First-principles data

| compound | space group | system | theory | remark | result |
|---|---|---|---|---|---|
| AsBaIn | #62 | P dopant on an As site (P(As)), 12.5% P-doped | OFR2 | - | density of states N(E) averaged over approximately E_F ± 0.4 eV 0.195 states/eV per atom |
| sodium tetrathiotantalate | #121 | - | SevenNet-0 (machine-learned potential) | without LO-TO splitting | highest-frequency Γ mode without LO–TO splitting 429 cm-1 |
| K2PbSeTe | P21/m | - | PBEsol+D3 | - | directional harmonic mean hole mass ⟨1/m_h*⟩⁻¹ 0.622 m₀ |
| Co2Pt2NiAl | P4mm | - | DFT (LDA) | - | density of states N(E) averaged over approximately E_F ± 0.2 eV 1.026 states/eV per atom; electron spin polarization in an energy window around E_F -45.56 %; maximum local spin moment 1.804 μB |
| BaMgS2 | Pnma | (001) surface, 6.9 Å film | r²SCAN+rVV10 | - | electron affinity χ 3.44 eV |
| ordered SnSe₀.₅S₀.₅ | #6 | - | M06-SX | - | median of the energy distribution of optical transitions 3.024 eV |
| iron disilicide | #123 | Re dopant on a Si site (Re(Si)), on 1 of 16 sublattice sites | DFT (r2SCAN) | - | density of states N(E) averaged over approximately E_F ± 0.4 eV 0.401 states/eV per atom |
| hexagonal tungsten mononitride | #187 | B dopant on a N site (B(N)), 3.7% B-doped | DFT-PBEsol | - | density of states N(E) averaged over approximately E_F ± 0.4 eV 0.471 states/eV per atom |